Computed values

DFT-LDA predicts that cadmium-site lithium in tetragonal cadmium diarsenide (I4122) (substituted fraction x = 1/8) (remark: doubtful: it includes the strain energy of another functional's geometry) has a substitution energy E_sub of -0.27 eV. DFT (PBEsol) gives oxygen-site phosphorus (site 5 of 5) in triclinic U3H2O10 (P-1) (substituted fraction x = 1/20) a substitution energy E_sub of 6.26 eV. r2SCAN+SOC predicts that tin-site carbon (next to 1 Ge and 3 Si) in triclinic Si8Ge3Sn5 (P1) (substituted fraction x = 1/10) (remark: doubtful: it includes the strain energy of another functional's geometry) has a substitution energy E_sub of 2.24 eV. hybrid DFT (HSE06) predicts that Cu substituting for Mg in MgAg2TeSe4 (Imma) (1 in 4) has a substitution energy E_sub of 2.98 eV. WC gives copper-site palladium in tetragonal Nb5Cu4Si4 (I4/m) (substituted fraction x = 1/12) (remark: doubtful: it includes the strain energy of another functional's geometry) a substitution energy E_sub of -0.43 eV. DFT-LDA gives C substituting for N in Ba2IrAgN (P4/mmm) (1 in 6) (remark: doubtful: it includes the strain energy of another functional's geometry) a substitution energy E_sub of 2.22 eV. PET-OMat-S (machine-learned potential) gives nickel-site copper (site 2 of 3) in orthorhombic Y2Ni4ZnGe3 (C222) (substituted fraction x = 1/12) a substitution energy E_sub of 0.42 eV. DFT (PBEsol) predicts that titanium-site strontium (site 2 of 2) in D024 TiPt3 (P63/mmc) (substituted fraction x = 1/12) has a substitution energy E_sub of 2.02 eV. MACE-MPA-0 (machine-learned potential) predicts that manganese-site cadmium (site 1 of 2) in tetragonal Ti3Mn2 (P4/mmm) (substituted fraction x = 1/16) has a substitution energy E_sub of 1.48 eV. hybrid DFT (HSE06) predicts that rhodium-site gold (site 1 of 2) in tetragonal IrRh3 (I4/mmm) (substituted fraction x = 1/24) (remark: doubtful: it includes the strain energy of another functional's geometry) has a substitution energy E_sub of 0.85 eV. hybrid DFT (HSE06) predicts that selenium-site iodine (next to 1 Cd and 3 Zn) in monoclinic Cd3Zn2S2Se3 (Cm) (substituted fraction x = 1/9) (remark: doubtful: it includes the strain energy of another functional's geometry) has a substitution energy E_sub of 1.74 eV. r2SCAN+SOC predicts that indium-site zinc in cubic Hf6In2S (Fm-3m) (substituted fraction x = 1/8) has a substitution energy E_sub of 1.01 eV. DFT (PBEsol) gives chromium-site nickel in Cr2GaN MAX phase (substituted fraction x = 1/16) (remark: doubtful: the cells may be in different spin or electronic states, so their differences needn't come from the stated change) a substitution energy E_sub of 0.19 eV. PET-OMAD-S (machine-learned potential) gives gallium-site zinc (site 2 of 2) in orthorhombic Ga3Al5P8 (Amm2) (substituted fraction x = 1/6) a substitution energy E_sub of 0.84 eV. SevenNet-0 (machine-learned potential) gives selenium-site tellurium in trigonal Hf6CoSe2 (P31m) (substituted fraction x = 1/6) a substitution energy E_sub of 0.56 eV. SevenNet-0 (machine-learned potential) gives cobalt-site copper in C15 TiCo2 (Fd-3m) (substituted fraction x = 1/16) a substitution energy E_sub of 0.60 eV. SevenNet-l3i5 (machine-learned potential) gives nitrogen-site oxygen (site 3 of 7) in rhombohedral Y2Sc3In2N7 (R3m) (substituted fraction x = 1/21) a substitution energy E_sub of -2.90 eV. hybrid DFT (HSE06) gives P substituting for Te (site 2 of 2) in Cd5SeTe4 (I-4m2) (1 in 12) (remark: doubtful: it includes the strain energy of another functional's geometry) a substitution energy E_sub of 2.22 eV. DFT (r2SCAN) predicts that zirconium-site scandium (next to 4 Mg and 8 Zr) in tetragonal MgZr4Zn (P4/mmm) (substituted fraction x = 1/16) has a substitution energy E_sub of -0.19 eV. DFT (r2SCAN) gives Ge substituting for Sb (site 6 of 6) in InAl5Sb6 (Pm) (1 in 12) a substitution energy E_sub of 1.07 eV. r2SCAN+rVV10+SOC predicts that In substituting for Al in PdAl2 (Fm-3m) (1 in 32) (remark: doubtful: it includes the strain energy of another functional's geometry) has a substitution energy E_sub of 0.49 eV. hybrid DFT (HSE06) predicts that magnesium-site yttrium in AlB2-type magnesium diboride (P6/mmm) (substituted fraction x = 1/8) has a substitution energy E_sub of -1.49 eV. PET-OMat-S (machine-learned potential) predicts that iron-site nickel in cubic TaFe4Rh (F-43m) (substituted fraction x = 1/16) has a substitution energy E_sub of -0.01 eV. MS-PBEl predicts that platinum-site silver in tetragonal MgPt2In (P4/mmm) (substituted fraction x = 1/16) (remark: doubtful: it includes the strain energy of another functional's geometry) has a substitution energy E_sub of 1.33 eV. SCAN predicts that platinum-site lutetium in cubic PtAg3 (Pm-3m) (substituted fraction x = 1/8) (remark: doubtful: it includes the strain energy of another functional's geometry) has a substitution energy E_sub of -0.79 eV. optB86b-vdW gives Ge substituting for Al (site 3 of 4) in CdAl4As4S (R3m) (1 in 16) (remark: doubtful: it includes the strain energy of another functional's geometry) a substitution energy E_sub of 1.66 eV. vdW-DF-cx predicts that zirconium-site strontium in 1T-zirconium ditelluride (P-3m1) (substituted fraction x = 1/9) (remark: doubtful: it includes the strain energy of another functional's geometry) has a substitution energy E_sub of 0.76 eV. hybrid DFT (HSE06) predicts that tellurium-site bismuth in tetragonal Li8N2Te (I41md) (substituted fraction x = 1/4) has a substitution energy E_sub of 2.66 eV. rev-vdW-DF2 predicts that Ru substituting for Ge in GeS2 (P42/nmc) (1 in 8) (remark: doubtful) has a substitution energy E_sub of 1.51 eV. PET-MAD-S 1.6 (machine-learned potential) gives Pb substituting for Ge (4-fold site) in YPt2Ge2 (Cmme) (1 in 12) (remark: doubtful: it relaxed to a cell whose proportions differ from the given one's by over 8%) a substitution energy E_sub of 1.21 eV. MACE-MPA-0 (machine-learned potential) gives Sc substituting for Cu (site 2 of 2) in Cu2ZnGeTe4 (I-4) (1 in 8) a substitution energy E_sub of -1.34 eV. r2SCAN+SOC predicts that tungsten-site gold in C40 tungsten disilicide (substituted fraction x = 1/9) has a substitution energy E_sub of 4.25 eV.